Simulation summary

PBE run on TiTaAl2 (space group P4/mmm) (remark: doubtful) finished: mean Fermi velocity ⟨v_F⟩ = 3.776 10⁵ m/s